DFT (r2SCAN) run on Sr2ZrTiO6(100) slab (I4/m, No. 87), 8.4 Å thick layer finished: surface energy = 1.2 J/m2
DFT-LDA run on Sc3FeIn3Ge2(10-10) slab (P-62m, No. 189), 12.2 Å thick layer (remark: doubtful: it includes the strain energy of another functional's geometry) finished: surface energy = 1.3 J/m2
vdW-DF-cx run on SrTaIr2Al(100) slab (I-4m2, No. 119), 6.3 Å thick layer (remark: doubtful: it includes the strain energy of another functional's geometry) finished: surface energy = 1.9 J/m2
SevenNet-0 (machine-learned potential) run on scheelite-type RbReO4(001) slab, 13.0 Å thick layer finished: surface energy = 0.1 J/m2
PET-OMat-S (machine-learned potential) run on W2Mo3 (I4/mmm), (110) surface, 6.7 Å film finished: surface energy = 3.0 J/m2
HISS run on AuSnSb2(110) slab (I-42d, No. 122), 9.0 Å thick layer (remark: doubtful: it includes the strain energy of another functional's geometry) finished: surface energy = 0.4 J/m2
rev-vdW-DF2 run on CaYPt4Sn2(11-20) slab (P-6m2, No. 187), 4.5 Å thick layer (remark: doubtful: it includes the strain energy of another functional's geometry) finished: surface energy = 1.2 J/m2
DFT (PBEsol) run on Sc2Ag2Al (Cmmm), (100) surface, 8.8 Å film finished: surface energy = 1.5 J/m2
r²SCAN+D3(BJ) run on TiRu3P2(010) slab (Pmc2_1, No. 26), 6.8 Å thick layer (remark: doubtful: it includes the strain energy of another functional's geometry) finished: surface energy = 2.8 J/m2
DFT (PBEsol) run on Mg2Y2Cu(100) slab (Ibam, No. 72), 9.5 Å thick layer finished: surface energy = 1.2 J/m2
hybrid DFT (HSE06) run on Na3AuO2(100) slab (P4_2/mnm, No. 136), 14.5 Å thick layer finished: surface energy = 0.5 J/m2
HSEsol run on Sr3Al2Si2 (Immm), (010) surface, 7.1 Å film (remark: doubtful: it includes the strain energy of another functional's geometry) finished: surface energy = 0.9 J/m2
MACE-MPA-0+D3(BJ) (machine-learned potential) run on BaGaGeH (P3m1), (11-20) surface, 4.3 Å film finished: surface energy = 0.8 J/m2
DFT (PBEsol) run on Fe3Pt2Ni5(110) slab (P4/mmm, No. 123), 7.3 Å thick layer finished: surface energy = 2.4 J/m2
r²SCAN+SOC run on CaScTiPt2(100) slab (I-4m2, No. 119), 8.7 Å thick layer finished: surface energy = 1.4 J/m2
r²SCAN+SOC run on Ga5N2P2As(100) slab (Imm2, No. 44), 3.6 Å thick layer (remark: doubtful: it includes the strain energy of another functional's geometry) finished: surface energy = 0.6 J/m2
PET-MAD-S 1.6 (machine-learned potential) run on Fr5HF4(001) slab (I4/m, No. 87), 6.1 Å thick layer finished: surface energy = 0.0 J/m2
DFT (r2SCAN) run on Co2Pd3Ni4(001) slab (C2/m, No. 12), 5.5 Å thick layer finished: surface energy = 2.0 J/m2
r²SCAN+rVV10 run on LaCoGeN (P4/nmm), (100) surface, 3.8 Å film finished: surface energy = 1.5 J/m2
vdW-DF3-opt1 run on Ca2CdAsBi(100) slab (Cmc2_1, No. 36), 8.9 Å thick layer (remark: doubtful: it includes the strain energy of another functional's geometry) finished: surface energy = 0.8 J/m2
DFT (r2SCAN) run on AuAg4(110) slab (I4/mmm, No. 139), 6.1 Å thick layer finished: surface energy = 1.0 J/m2
hybrid DFT (HSE06) run on LaAu2AgAl2(10-10) slab (P-3m1, No. 164), 11.5 Å thick layer (remark: doubtful: it includes the strain energy of another functional's geometry) finished: surface energy = 1.4 J/m2
DFT (PBEsol) run on Cr3Si4 (I4/mmm), (110) surface, 6.4 Å film finished: surface energy = 2.0 J/m2
r²SCAN+SOC run on ordered InAs0.8Sb0.2(100) slab (Imm2, No. 44), 8.7 Å thick layer (remark: doubtful: it includes the strain energy of another functional's geometry) finished: surface energy = 0.5 J/m2